Calculated properties

FeMg₂N₄Ta in P2/m, no. 10 / HSE06 (remark: not the ground state) / magnetization M: 0.00 μB per atom
S₃Se₇Sn₃V₂ in P3m1, no. 156 / vdW-DF-C09 / magnetization M: 0.15 μB per atom
Co₂Fe₂Mn₃ in Fmmm, no. 69, +2.4% uniaxial strain along [001], other dimensions held / r2SCAN / magnetization M: 2.90 μB per atom
CoFeZn₂Zr₈ in I4/mmm, no. 139 / PBEsol / magnetization M: 0.11 μB per atom